First-principles data

| formula | system | method | remark | result |
|---|---|---|---|---|
| beryllium-doped ZrO2 in the polar Pca2_1 phase, Be on 3.12% of cation sites with compensating V_O on 1.56% of O sites | biaxially strained (-2%) (111) film, single Zr31BeO63 SQS, coherent polarization reversal through the tetragonal structure | LDA | not checked against measurements | switching barrier 18.1 meV per formula unit; energy of the reversed state relative to the start, with the dopants left in place -3.5 meV per formula unit; spontaneous polarization (half the charge switched along c) 55.3 μC/cm² |
| wurtzite Al0.67Sc0.33N with Hf on 8.33% of the cation sites and C on 8.33% of the anion sites | no applied stress, one quasirandom Al28Sc16Hf4C4N44 supercell, lowest-energy route found for polarity inversion of 48 f.u., path unconstrained | HSE06 on r²SCAN+rVV10 geometries | not checked against measurements | switching barrier 45.7 meV per formula unit |
| neodymium-doped HfO2 in the polar Pca2_1 phase, Nd on 6.25% of cation sites with compensating V_O on 1.56% of O sites | (001) film, -2% biaxial strain, Hf30Nd2O63 SQS cell, homogeneous polarization switching via Pbcm with O crossing the cation planes | PBEsol | not checked against measurements | switching barrier 141.5 meV per formula unit; energy of the reversed state relative to the start, with the dopants left in place 3.8 meV per formula unit; spontaneous polarization (half the charge switched along c) 66.0 μC/cm² |
| Pca2₁ HfO2 with 12.5% Ti on the cation sites | (111) film, 0% biaxial strain, Hf28Ti4O64 SQS cell, homogeneous polarization switching via Pbcm with O crossing the cation planes | r²SCAN+rVV10 | not checked against measurements | switching barrier 137.2 meV per formula unit; energy of the reversed state relative to the start, with the dopants left in place -0.2 meV per formula unit; spontaneous polarization (half the charge switched along c) 69.7 μC/cm²; spontaneous polarization (normal to the film) 40.6 μC/cm² |
| wurtzite GaN co-doped with Zn (16.7% of cation sites) and Si (16.7% of cation sites) | (0001) epitaxial film, biaxial strain of +2%, alloy modelled by one Ga32Zn8Si8N48 SQS, spatially uniform P reversal passing through hexagonal BN-like layers | LDA | not checked against measurements | switching barrier 466.8 meV per formula unit; energy of the reversed state relative to the start, with the dopants left in place 1.5 meV per formula unit; spontaneous polarization (half the charge switched along c) 132.0 μC/cm² |
| vacancy-compensated, anion-doped Pca2₁ HfO2 with N on 3.12% of anion sites and 1.56% of O sites empty | (111) film at 0% biaxial strain, Hf32O61N2 cell, lowest unconstrained path found for polarization reversal in 32 formula units | r2SCAN | not checked against measurements | switching barrier 57.2 meV per formula unit |
| wurtzite AlN co-doped with Zn (16.7% of cation sites) and Si (16.7% of cation sites) | (0001) epitaxial film, biaxial strain of -3%, alloy modelled by one Al32Zn8Si8N48 SQS, spatially uniform P reversal passing through hexagonal BN-like layers | HSE06 on r²SCAN+rVV10 geometries | not checked against measurements | switching barrier 687.3 meV per formula unit |
| wurtzite AlN with Ca on 2.08% of the cation sites and O on 2.08% of the anion sites | no applied stress, one quasirandom Al47CaN47O supercell, lowest-energy route found for polarity inversion of 48 f.u., path unconstrained | HSE06 on r²SCAN+rVV10 geometries | not checked against measurements | switching barrier 83.3 meV per formula unit |
| Si-substituted wurtzite AlN (cation-site fraction 6.25%) with compensating cation vacancies (cation-site fraction 2.08%) | (0001) film under -3% biaxial strain, one quasirandom Al44Si3N48 supercell, lowest of the unconstrained polarization-reversal paths found, 48 f.u. reversed | r²SCAN+rVV10 | not checked against measurements | switching barrier 80.5 meV per formula unit |
| barium-doped Hf0.5Zr0.5O2 in the polar Pca2_1 phase, Ba on 3.12% of cation sites with compensating V_O on 1.56% of O sites | (001) film under -2% biaxial strain, one quasirandom Zr16Hf15BaO63 supercell, lowest of the unconstrained polarization-reversal paths found, 32 f.u. reversed | r²SCAN+rVV10 | not checked against measurements | switching barrier 29.5 meV per formula unit |
| polar orthorhombic (Pca21) HfO2 with Y on 3.12% of the cation sites and P on 3.12% of the cation sites | stress-free, single Hf30YPO64 special quasirandom structure, collective polarization reversal through the nonpolar tetragonal intermediate | PBEsol | not checked against measurements; probably an upper bound | switching barrier 26.7 meV per formula unit |
| orthorhombic (oIII, Pca2_1) Hf0.5Zr0.5O2 with 1.56% of its oxygen sites left vacant without charge compensation | (001) film, +2% biaxial strain, Hf16Zr16O63 SQS cell, homogeneous polarization switching via Pbcm with O crossing the cation planes | LDA | not checked against measurements | switching barrier 123.6 meV per formula unit; energy of the reversed state relative to the start, with the dopants left in place -0.2 meV per formula unit; spontaneous polarization (half the charge switched along c) 66.5 μC/cm² |
| lutetium-doped HfO2 in the polar Pca2_1 phase, Lu on 6.25% of cation sites with compensating V_O on 1.56% of O sites | (001) layer under equibiaxial strain of -2%, one Hf30Lu2O63 special quasi-random cell, domain-wall-free switching with interchange of spacer and polar sublayers | LDA | not checked against measurements | switching barrier 61.8 meV per formula unit; energy of the reversed state relative to the start, with the dopants left in place 20.5 meV per formula unit; spontaneous polarization (half the charge switched along c) 56.8 μC/cm² |
| polar orthorhombic (Pca21) ZrO2 with Mg on 6.25% of the cation sites and W on 6.25% of the cation sites | stress-free, single Zr28Mg2W2O64 special quasirandom structure, collective polarization reversal through the nonpolar tetragonal intermediate | LDA | not checked against measurements | switching barrier 30.6 meV per formula unit; energy of the reversed state relative to the start, with the dopants left in place -2.3 meV per formula unit; spontaneous polarization (half the charge switched along c) 55.9 μC/cm² |
| Pca2₁ ZrO2 with 6.25% Sn on the cation sites | (111) film, +2% biaxial strain, Zr30Sn2O64 SQS cell, homogeneous polarization switching via Pbcm with O crossing the cation planes | LDA | not checked against measurements | switching barrier 156.8 meV per formula unit; energy of the reversed state relative to the start, with the dopants left in place 4.7 meV per formula unit; spontaneous polarization (half the charge switched along c) 72.0 μC/cm² |
| polar orthorhombic (Pca21) ZrO2 with Se on 6.25% of the anion sites | stress-free, Zr32O60Se4 cell, uniform polarization reversal through the tetragonal structure | LDA | not checked against measurements; the band's highest image may be no saddle; the tetragonal structure is no minimum here, so the path may pass by others | switching barrier 210.6 meV per formula unit |